First-principles data

Q: What does DFT-PBE give for Mn4SiGe3 in R3 (+3% biaxial strain in the (11-20) plane, other dimensions held)?
A: The density of states within about 0.2 eV of the Fermi energy is 0.462 states/eV per atom, the DOS spin polarization near EF is -31.38 %, the largest local spin magnetic moment μ_spin is 2.188 Bohr magnetons, the total energy per atom referenced to zero strain is 22.14 meV per atom and the average in-plane stress (σxx + σyy)/2 (tensile > 0) is 8.726 GPa.

Q: What does PBE+D3(BJ) give for CuGaSe2 in P63/mmc (-1.5% biaxial strain in the (0001) plane) (remark: doubtful)?
A: The density of states within about 0.2 eV of the Fermi energy is 0.052 states/eV per atom.

Task: estimate the revTPSS result for VMnAsSb in P3m1 (under an applied pressure of 2 GPa).
Answer: density of states within about 0.2 eV of the Fermi energy 0.644 states/eV per atom, DOS spin polarization near EF -15.30 % and largest local spin magnetic moment μ_spin 2.797 Bohr magnetons

Task: estimate the DFT-PBE result for FeAl3Co4 in P4/mmm ((100)-plane biaxial strain: +3%, cell clamped out of plane).
Answer: density of states within about 0.2 eV of the Fermi energy 0.402 states/eV per atom, DOS spin polarization near EF 41.20 %, largest local spin magnetic moment μ_spin 2.826 Bohr magnetons, total energy per atom referenced to zero strain 23.48 meV per atom and average in-plane stress (σxx + σyy)/2 (tensile > 0) 10.37 GPa